First-principles data

Crystal & Symmetry & System & Method & Remark & Result \\
\hline
a-InGaZnO (In:Ga:Zn = 4:2:3) & - & O atom (bonded to 2 In and 2 Zn; 2.86 Å from the defect) at an O vacancy holding one H (charge -1; as H on metal; the missing O was bonded to 2 In and 1 Ga; nearest metals In at 1.9 Å, In at 2.1 Å, Ga at 2.9 Å, In at 3.1 Å and Ga at 3.2 Å) & DFT (r2SCAN) & not checked against measurements; a learned potential made the glass; it may ionize in a larger cell; metals trap two of the electrons, and in HSE06 such forms are almost never as stable as charge +1; includes a lasting rearrangement of the glass; without the cell's charged background, about 0.2 eV higher per unit of positive charge; with the core hole its sign may differ & initial-state O 1s binding-energy shift (relative to its element's mean in the defect-free film) -0.07 eV; initial-state O 1s binding-energy shift (relative to the same atom without the defect) 0.07 eV \\
orthorhombic Ca-Pt-Cd compound Ca$_{2}$Pt$_{2}$Cd & Immm & r2SCAN-relaxed structure, a < b < c & r²SCAN with spin–orbit coupling & - & product ρλ of resistivity and mean free path (constant mean free path, along a) 12.1 ×10⁻¹⁶ Ω m²; product ρλ of resistivity and mean free path (constant mean free path, along b) 16.3 ×10⁻¹⁶ Ω m²; product ρλ of resistivity and mean free path (constant mean free path, along c) 22.9 ×10⁻¹⁶ Ω m²; product ρλ of resistivity and mean free path (constant mean free path, from the conductivity's mean over directions) 16.0 ×10⁻¹⁶ Ω m² \\
OH-terminated amorphous SiO$_{2}$ (4.1 OH nm⁻²) & - & band of the antisymmetric deformation of CH3 bonded to N (4 modes per cell) at the reacting site before the step O-H* + O-SiMe2(NMe2)* → (O)2SiMe2* + HNMe2 (earlier: SiMe2(NMe2)2 binds at O-H and loses NMe2 as HNMe2), cell covering 1.5 square nanometres & DFT (PBEsol) & such values missed their lab check in r2SCAN+rVV10; one small patch, and a learned potential made the glass & harmonic wavenumber (intensity-weighted mean) 1427 cm-1 \\
a 4-atom Mo cluster on bare RuO2(110) & - & lowest form found, unreacted with the surface & DFT (PBEsol) & the same calculation in r2SCAN+rVV10 missed its lab check; a much lower form may have been missed; rests on an intact structure that is metastable against reacting with the surface; the slab's magnetism may be an artefact; the flat form isn't level & energy to split into adsorbed clusters of 2 and 2 atoms 2.61 eV \\
loss of one H from SiHOC(CH$_{3}$)(CHC(CH$_{3}$)(O))* to form SiOC(CH$_{3}$)(CHC(CH$_{3}$)(O))* and H* on cobalt (0001) & - & - & rev-vdW-DF2 & - & Si-H distance in the transition state (breaking bond) 2.00 Å; magnitude of the transition state's imaginary frequency (rigid slab) 567 cm-1; net Bader charge on the adsorbate in the transition state -0.40 e; zero-point correction to the forward barrier -0.07 eV \\
NH$_{3}$* + O* → NH$_{2}$* + OH* on Mo(321) & - & - & harmonic transition-state theory on RPBE//rev-vdW-DF2 & a lower minimum lies just before the saddle & log10 of the forward rate constant in s⁻¹ (200 °C, per site at unit coverages) 7.0; log10 of the forward rate constant in s⁻¹ (300 °C, per site at unit coverages) 7.8; log10 of the forward rate constant in s⁻¹ (400 °C, per site at unit coverages) 8.5 \\
host Si-O bond close to the interface of an amorphous SiO$_{2}$ film on amorphous InGaZnO$_{4}$ & - & 0.1 Å into the amorphous InGaZnO4 from interface 2, total charge 0, reaction: Si-O + H2 → Si-H + H-O & DFT (r2SCAN) & one path at one site in one model; an end point may not be fully relaxed; more than one step, with one saddle converged; the path dips below its start; not checked against measurements & forward barrier 1.80 eV \\
3-cation-layer free-standing (11-20) slab of hexagonal wurtzite ZnO (P63mc) & - & no adsorbates & one-shot HSE06 on r²SCAN+rVV10 orbitals and geometries & not checked against measurements; the k-mesh can miss a band edge & electron affinity (from the bulk band edge, mean of both faces) 4.39 eV \\
Cl substituting for Al at the coincidence interface of Al-terminated θ-CuAl2(001) with two sheets of graphene & - & one solute atom per 1.08 nm², matched at 3:20 surface cells, rotated by 15°, graphene strained by 3.5% and -0.4% & r²SCAN+rVV10 & the same calculation in r2SCAN missed its lab check; an idealized interface, with no sites tried inside the graphene & Rice-Wang change in the work of separation per solute atom (negative if embrittling) (solute on the CuAl2 fracture surface) -0.99 eV; change in the work of separation per area (solute on the CuAl2 fracture surface) -0.15 J/m² \\
bare Ru(0001) versus amorphous SiO2 with 4.1 OH per nm² & - & initial uptake of RuO4 after the inhibitor aniline (100 Pa; a layer with a one-molecule gap in each cell wherever it stays), precursor at 10 Pa & transition-state theory on optB88-vdW//r²SCAN+rVV10 (no better than guessing on published processes) & r2SCAN+rVV10 missed its lab check on sticking probabilities; first steps on ideal surfaces, not a film's selectivity; one patch of a glass that a learned potential made; the limits are for a further step that takes 1 s or no time; the slab has a lower form; this approach missed its lab check on selectivity; uptake on Ru(0001) may be too high & lower limit of log10 of the uptake rate on Ru(0001) over that on SiO2 (150 °C) 10.1; lower limit of log10 of the uptake rate on Ru(0001) over that on SiO2 (250 °C) 9.0; lower limit of log10 of the uptake rate on Ru(0001) over that on SiO2 (350 °C) 8.2; upper limit of log10 of the uptake rate on Ru(0001) over that on SiO2 (150 °C) 22.2; upper limit of log10 of the uptake rate on Ru(0001) over that on SiO2 (250 °C) 21.1; upper limit of log10 of the uptake rate on Ru(0001) over that on SiO2 (350 °C) 20.3 \\
oxidation of the Si-Si linkage in SiH(SiH$_{3}$)$_{2}$-SiH$_{3}$ (a molecular model of silicon) in aqueous media with HOCl as the oxidant & - & one-step oxidation, [etchant] = 1 M, 3 extra explicit H2O & ωB97M-V/SMD//B3LYP-D4 & this method missed its lab check & Gibbs energy barrier at 25 °C (largest rise from the reactants or any minimum reached first) 107.3 kJ/mol; log10 of the Eyring rate per bond in s⁻¹ (25 °C, 1 mol/L of etchant) -6.0; log10 of the second-order Eyring rate constant per bond in L mol⁻¹ s⁻¹ (25 °C, dilute limit) -6.0 \\
Si(OH)$_{3}$-OAs(OH)$_{2}$ + OH⁻ reaction in water (Si–O cleavage, cluster model of arsenic-doped oxide) & - & microsolvated by 3 extra waters, 1 mol/L etchant, associative route & r²SCAN-D4/SMD//B3LYP-D4 & this method missed its lab check & Gibbs energy of the reactant complex relative to the separated reactants (25 °C) -27.5 kJ/mol; Gibbs energy of the first transition state relative to the separated reactants (Si-O forms and H transfer, 25 °C) 14.8 kJ/mol; Gibbs energy of the intermediate relative to the separated reactants (adduct, 25 °C) 5.2 kJ/mol; Gibbs energy of the second transition state relative to the separated reactants (Si-O breaks, 25 °C) 14.1 kJ/mol; Gibbs energy of the product complex relative to the separated reactants (25 °C) -25.2 kJ/mol \\